cubic Dy2O3, Pd interstitial defect (Pd_i); DFT-r2SCAN (remark: the spin is unsure; a lower state may be missing; 4f moments left out); local moment on the Pd atom (charge +1, in its PAW sphere): 0.65 μB